Task: estimate the GLLB-SC result for Rb2Sn2O3 in R-3m (+1% biaxial strain in the (0001) plane).
Answer: calculated smallest direct gap 2.721 eV

Task: estimate the PBE result for BaSrMn2O6 in P-6m2 (spins alternating (0001) planes).
Answer: largest spin moment on one atom 2.532 μB

Task: estimate the HSE06 result for GaSc3O6 in R3.
Answer: calculated band gap 6.14 eV

Task: estimate the PBEsol result for Ru3CoNi4 in P2/m (+2.25% shear strain between [001] and [010]).
Answer: density of states within about 0.2 eV of the Fermi level 1.461 states/eV per atom, spin polarisation near the Fermi level -22.81 %, largest spin moment on one atom 1.699 μB, energy relative to the unstrained cell 2.019 meV/atom and shear stress 2.464 GPa

Q: What does LDA give for Sn3HfTi2O9 in Cmmm (at 2 GPa)?
A: The volume is 12.2 Å³ per atom.

Q: What does optB88-vdW give for CuAg3Cl4 in P-43m?
A: The calculated band gap is 0.72 eV.

Q: What does LDA (VWN) give for a nanosheet of GeSb2Se2Te2 (+1.2% biaxial strain in its plane)?
A: The calculated smallest direct gap is 0.504 eV.

Task: estimate the GFN1-xTB (tight binding) result for GeSi2N4 in Cc.
Answer: volume 10.9 Å³ per atom